Calculated properties

Task: estimate the DFT (PBEsol) result for Mn at the Co position (Mn_Co) in monoclinic AuCoK2O4 in Pm (1 in 4).
Answer: net spin moment of the cell 10 μB and largest spin moment on one atom 3.127 μB